First-principles data

Ba2CaAl2Sb4 (C2/m) was studied in r2SCAN shifted to the HSE06 gap+SOC, where its calculated onset above band gap equals 0.18 eV, its onset of direct absorption at 10 per μm equals 1.67 eV, its direct absorption at 589 nm equals 18 per μm and its efficiency of an ideal solar cell 0.5 μm thick by direct absorption equals 5.1 %.

lithium rhodium sulfide (LiRhS<sub>2</sub>) (P-3m1) was studied in r2SCAN shifted to the HSE06 gap, where its calculated onset above band gap equals 0.25 eV, its onset of direct absorption at 10 per μm equals 2.28 eV, its direct absorption at 589 nm equals 0.00 per μm and its efficiency of an ideal solar cell 0.5 μm thick by direct absorption equals 16.0 %.

RbPuTiBr6 (Cc) was studied in r2SCAN+U+rVV10 shifted to the HSE06 gap, where its calculated onset above band gap equals 0.00 eV, its onset of direct absorption at 10 per μm equals 1.73 eV, its direct absorption at 589 nm equals 0.23 per μm and its efficiency of an ideal solar cell 0.5 μm thick by direct absorption equals 11.0 %.

Within r2SCAN+U shifted to the HSE06 gap, titanium vanadium oxide (TiVO<sub>3</sub>) (R-3) is found to have a calculated onset above band gap of 0.26 eV, an onset of direct absorption at 10 per μm of 1.93 eV, a direct absorption at 589 nm of 51 per μm and an efficiency of an ideal solar cell 0.5 μm thick by direct absorption of 19.8 %.

Within r2SCAN shifted to the HSE06 gap+SOC, RbAtF (I4/mmm) is found to have a calculated onset above band gap of 0.53 eV, an onset of direct absorption at 10 per μm of 3.20 eV, a direct absorption at 589 nm of 2.6 per μm and an efficiency of an ideal solar cell 0.5 μm thick by direct absorption of 23.2 %.

Within r2SCAN+U shifted to the HSE06 gap, Rb3WF7 (P4/mbm) is found to have a calculated onset above band gap of 3.71 eV, an onset of direct absorption at 10 per μm of 6.53 eV, a direct absorption at 589 nm of 0.00 per μm and an efficiency of an ideal solar cell 0.5 μm thick by direct absorption of 0.1 %.

CeZnPN (R-3m) was studied in r2SCAN shifted to the HSE06 gap, where its calculated onset above band gap equals 0.25 eV, its onset of direct absorption at 10 per μm equals 1.72 eV, its direct absorption at 589 nm equals 37 per μm and its efficiency of an ideal solar cell 0.5 μm thick by direct absorption equals 26.7 %.

Within r2SCAN shifted to the HSE06 gap+SOC, PoCl<sub>6</sub>F<sub>2</sub> (P-1) is found to have a calculated onset above band gap of 0.37 eV, an onset of direct absorption at 10 per μm of 2.55 eV, a direct absorption at 589 nm of 3.1 per μm and an efficiency of an ideal solar cell 0.5 μm thick by direct absorption of 24.2 %.